With PET-OMat-S (machine-learned potential), we obtain for VSn4 in I-42m a ΔEf of 0.0 eV atom⁻¹.
Calculations on BaSr2Bi2O6 in I4/mmm with HSE06 yield a ΔEf of -1.9 eV atom⁻¹.
Calculations on Gd3AlO in P-4m2 (P = 6 GPa) with HSE12s yield a net magnetization of 0.0 μ_B/atom.
With SevenNet-l3i5 (machine-learned potential), we obtain for Al2B4SbAs5 in Cm an average volume per atom of 17 Å³ per atom.
With r2SCAN, we obtain for BaPbTa2O6 in P4/mmm (ε_biax = +2% in the (001) plane, all other strains zero) an average distance from each atom to its closest neighbor of 2.229 Å, a d_min(Ta–first shell) of 2.032 Å and a largest Ta–ligand distance in the first coordination shell of 2.077 Å.
With PBEsol, we obtain for Al6N4PAs in P3m1 a density of electronic states g(E) within roughly 0.4 eV on either side of the Fermi level of 0.149 states/eV per atom.
Calculations on OsPt6Ni in P4/mmm with PET-OMat-S (machine-learned potential) (remark: without LO-TO splitting) yield a maximum zone-center phonon frequency (no LO-TO splitting) of 190 cm-1.
Calculations on CuZnGaO3 in P3m1 (in the CuZnAlO3 lattice) with optB88-vdW yield a calculated band gap Eg of 0.0 eV.
With LDA, we obtain for InS in Pnnm (+2.25% shear strain between [010] and [100]) (remark: doubtful: it relaxed to a cell whose proportions differ from the given one's by over 8%) a strain energy of 1.270 meV per atom and a shear stress σs of 0.820 GPa.
Calculations on ordered Sn0.5Ge0.5 in C2/m (ε_biax = -3.6% in the (010) plane, all other strains zero) with r2SCAN yield a density of electronic states g(E) within roughly 0.2 eV on either side of the Fermi level of 0.357 states/eV per atom.
Calculations on CaAu4P2 in R-3m with PET-MAD-S 1.6 (machine-learned potential) yield a G_Hill of 19.48 GPa, an E_VRH of 54.20 GPa, a C11 of 134.6 GPa, a C12 of 96.78 GPa, a C13 of 53.20 GPa and a C33 of 99.62 GPa.
With r2SCAN+D3(BJ), we obtain for TiPt2Se3Te3 in P31m (+1.2% (0001) biaxial strain) a density of electronic states g(E) within roughly 0.2 eV on either side of the Fermi level of 0.120 states/eV per atom, a strain energy of 2.189 meV per atom and an average of the two in-plane principal stresses (tension taken as positive) of 1.069 GPa.